Calculated properties

crystal & symmetry & system & method & result \\
\hline
ZnSiF6 & R-3 & - & r2SCAN+rVV10 & effective mass of electrons 0.57 m_e \\
TaNi$_{5}$(0 1 0) surface & No. 65 & nonmagnetic calculation & r2SCAN+rVV10 & γ$_{surf}$ 2.6 J/m2 \\
CdSb$_{4}$Se$_{7}$ & No. 12 & - & r2SCAN+rVV10 & net magnetic moment μ 0.0 μB per atom \\
Zr$_{2}$Fe$_{7}$ & No. 12 & - & r2SCAN & density ρ 7.55 g/cm³; energy relative to the most stable decomposition products 29 meV per atom; cohesive energy (E$_{coh}$) 5.01 eV atom⁻¹; DOS(E$_{F}$) 0.57 per eV per atom \\